- Ir(111) under 3% of biaxial compression: r²SCAN+rVV10 d-band center of surface-layer Ir relative to the Fermi level -2.58 eV